InCu7O4 [C2/m], +3.6% biaxial strain in the (001) plane
functional: MACE-MPA-0 (machine-learned potential)
atomic volume: 14.6 Å3/atom

ZrPtS<sub>2</sub>Se<sub>2</sub>, 2D sheet
functional: GLLB-SC
electron effective mass: 0.40 m0

RuFe<sub>4</sub> [Fmmm], +3.6% [001]/[100] shear strain
functional: DFT-PBEsol
magnetic moment per atom: 1.96 Bohr magnetons per atom

TiMoS<sub>3</sub>Se [P3m1]
functional: PBE+D3(BJ)
mass density: 4.829 g/cm3
⟨d<sub>NN</sub>⟩: 2.431 Å
unit-cell parameter a: 3.255 Å
length of lattice vector c: 11.95 Å
⟨d⟩ from the Ti site to its 6 NNs: 2.413 Å

K3NaCr2O8 [P-3m1]
functional: DFT-HSE06
computed minimum direct energy gap: 4.342 eV

lonsdaleite (carbon), under an applied pressure of 6 GPa
functional: DFT (LDA)
computed minimum direct energy gap: 5.021 eV
measured: C (diamond, Fd-3m) at ambient pressure: smallest direct gap 7.12 eV (single crystal, 133 K, reflectance)

Hf<sub>2</sub>NiCu [Amm2], (001) plane strained biaxially by -1%
functional: DFT-PBEsol
remark: doubtful
(001) out-of-plane strain: 0.975 %

Cs<sub>2</sub>CoSiO<sub>4</sub> [Cmc2<sub>1</sub>], spins antiparallel between neighbouring (001) planes
functional: DFT-PBEsol
magnetic moment per atom: 0.00 Bohr magnetons per atom

SnSiO<sub>4</sub> [I4<sub>1</sub>md], ε_[001] = -0.5%, uniaxial
functional: DFT-PBE
unit-cell parameter a: 6.478 Å
length of lattice vector c: 5.915 Å
mass density: 5.641 g/cm3
⟨d<sub>NN</sub>⟩: 1.821 Å
minimum first-shell distance around Sn: 2.043 Å
maximum first-shell Sn–neighbour separation r<sub>max</sub>: 2.062 Å

TiSiC<sub>2</sub> [P3m1], (0001) plane strained biaxially by +1.5%
functional: PBE+D2
hole conductivity effective mass (directional harmonic mean): 0.381 m0
strain energy: 5.464 meV per atom
half-trace of the in-plane stress tensor (compression negative): 5.040 GPa

BiSbI<sub>6</sub>, 2D sheet, uniaxial strain ε<sub>xx</sub> = +2%, x ∥ shortest lattice vector
functional: DFT-HSE06
E<sub>vac</sub> − E<sub>VBM</sub>: 6.88 eV

Se<sub>3</sub>Cl<sub>2</sub> [P2<sub>1</sub>/c], ε_[100] = +1.2%, uniaxial
functional: HSE06@PBE
computed band gap: 2.37 eV

Mg10AlBi [C2]
functional: DFT-PBE
remark: doubtful: the k-mesh, or the interpolation on it, may be too coarse
unit-cell parameter a: 10.85 Å
length of lattice vector c: 9.660 Å
conventional unit-cell parameter β: 106.5 deg

ZrTiSe<sub>4</sub> [P2/m], (100) plane strained biaxially by +3%
functional: PBE+D3(BJ)
remark: doubtful
electronic density of states near the Fermi level (within about 0.2 eV): 0.180 states/eV per atom

Ba<sub>2</sub>LaNbO<sub>6</sub> [C2/m], (001) plane strained biaxially by -2%
functional: DFT-PBEsol
remark: doubtful
hole conductivity effective mass (directional harmonic mean): 2.857 m0

tungsten(VI) sulfide (WS<sub>3</sub>) [P4/ncc]
functional: PBE0
computed band gap: 2.09 eV

ordered InSe0.125S0.125Te0.75 [Cmm2, No. 35], [010] axis strained uniaxially by +3%
functional: DFT-PBE
remark: doubtful: the gap is so narrow that the bands may be crossed or inverted
computed band gap: 0.05 eV

Na<sub>5</sub>Cl<sub>3</sub>I<sub>2</sub> [C2/m], +1% biaxial strain in (001), no Poisson relaxation
functional: HSE06@PBE
computed minimum direct energy gap: 4.405 eV

Ga<sub>6</sub>AlN<sub>7</sub> [C2/m], (100) plane strained biaxially by -0.5%
functional: DFT-r2SCAN
atomic volume: 9.2 Å3/atom

Cs<sub>2</sub>TlBiBr<sub>6</sub> [Fm-3m], (001) plane strained biaxially by -2.4%
functional: DFT-PBE
mass density: 4.533 g/cm3
⟨d<sub>NN</sub>⟩: 3.140 Å
minimum first-shell distance around Br: 2.842 Å
maximum first-shell Br–neighbour separation r<sub>max</sub>: 3.203 Å
(001) out-of-plane strain: 0.717 %

BaLi2 [P6/mmm]
functional: DFT-PBEsol
atomic volume: 36.3 Å3/atom

Hf<sub>2</sub>Au [I4/mmm], (001) plane strained biaxially by +0.75%
functional: DFT-PBEsol
computed band gap: 0.00 eV

Fe<sub>2</sub>Pt<sub>3</sub>Ni<sub>3</sub> [P-4m2], (001) plane strained biaxially by -3%
functional: LDA (VWN)
magnetic moment per atom: 1.09 Bohr magnetons per atom

BaPd2CS [P4mm]
functional: PET-MAD-S 1.6 (machine-learned potential)
atomic volume: 18.8 Å3/atom